{"formula": "CaNi7O12", "sg": "Im-3", "xc": "DFT (r2SCAN)", "spin wave stiffness [meV Å²]": 566, "exchange stiffness [pJ/m]": 7.4}
{"formula": "HgCd2O3", "sg": "R-3m", "case": "Cl_O center, 3b (0, 0, 0.5), μi set by the competing phases the host would decompose into", "xc": "r2SCAN with HSE06 band edges", "remark": "further charges may be stable", "formation energy with Fermi level at valence band top (charge +1) [eV]": -0.23, "formation energy with Fermi level at valence band top (charge 0) [eV]": 1.07}
{"formula": "BaAg2TiO4", "sg": "I222", "xc": "DFT (r2SCAN)", "rms displacement along one axis at 0 K (Ag) [Å]": 0.047, "rms displacement along one axis at 0 K (Ba) [Å]": 0.041, "rms displacement along one axis at 0 K (Ti) [Å]": 0.043, "rms displacement along one axis at 0 K (O) [Å]": 0.067}
{"formula": "Sr2BN2Br", "sg": "R-3m", "case": "absolute temperature 600 K", "xc": "DFT (r2SCAN)", "lattice thermal conductivity [W/(m K)]": 2.8, "isotopically pure lattice thermal conductivity [W/(m K)]": 2.9, "lattice thermal conductivity in 100 nm grains [W/(m K)]": 2.4, "lattice thermal diffusivity [mm²/s]": 1.6, "heat capacity weighted anharmonic linewidth percent of frequency": 3.1}